DFT results

Within MACE-MPA-0 (machine-learned potential), Ta3B2 [P4/mbm] (ε_[100] = +1%, uniaxial) is found to have an energy relative to the unstrained cell of 1.761 meV/atom and a uniaxial stress, positive in tension of 4.420 GPa.
Within DFT (PBEsol), Sr3Ga3Ge2TaO14 [P321] ((0001) biaxial strain, ε = +3%) is found to have an energy relative to the unstrained cell of 10.97 meV/atom and a mean in-plane stress, positive in tension of 4.189 GPa.
Within r2SCAN meta-GGA, HgMg2S2Te [P3m1] (+1% [0001] uniaxial strain, lateral dimensions fixed) is found to have an energy relative to the unstrained cell of 0.668 meV/atom and a uniaxial stress, positive in tension of 0.818 GPa.
Within Vashishta (force field), SiO2 [P6222] (+2.4% uniaxial strain along [0001], other dimensions held) is found to have an energy relative to the unstrained cell of 1.833 meV/atom and a uniaxial stress, positive in tension of 1.709 GPa.
La5Y3Sb8 [R-3m] (+0.75% biaxial strain in the (0001) plane) was studied in DFT (PBEsol), where its energy relative to the unstrained cell equals 0.737 meV/atom and its mean in-plane stress, positive in tension equals 0.578 GPa.
Within PET-MAD-S 1.6 (machine-learned potential), Sc3TiPd4 [I4/mmm] (-1% biaxial strain in the (001) plane) is found to have an energy relative to the unstrained cell of 1.235 meV/atom and a mean in-plane stress, positive in tension of -1.122 GPa.
Within DFT (PBEsol), NaSbO3 (sodium metaantimonate) [Cmcm] (ε_[010] = +2%, uniaxial) is found to have an energy relative to the unstrained cell of 3.557 meV/atom and a uniaxial stress, positive in tension of 5.044 GPa.
cubic TiS2 [Fd-3m] (+2% biaxial strain in the (110) plane) was studied in PET-OMAD-S+D3(BJ) (machine-learned potential), where its energy relative to the unstrained cell equals 4.892 meV/atom and its mean in-plane stress, positive in tension equals 2.199 GPa.
Within SevenNet-l3i5 (machine-learned potential), WP2 [C2/m] (+2.25% shear strain between [010] and [100]) is found to have an energy relative to the unstrained cell of 1.318 meV/atom and a shear stress of 1.253 GPa.
Within DFT (PBEsol), orthorhombic potassium metaaluminate (+1.6% biaxial strain parallel to (001), zero out-of-plane strain) is found to have an energy relative to the unstrained cell of 3.137 meV/atom and a mean in-plane stress, positive in tension of 2.149 GPa.
L10 CoPt (strained +2.25% in shear between [100] and [001]) was studied in MEAM (force field), where its energy relative to the unstrained cell equals 2.476 meV/atom and its shear stress equals 2.612 GPa.
ordered Zr0.75Ti0.25O2 [P-43m] ((001) biaxial strain, ε = -2.4%) was studied in DFT (PBEsol), where its energy relative to the unstrained cell equals 18.54 meV/atom and its mean in-plane stress, positive in tension equals -11.57 GPa.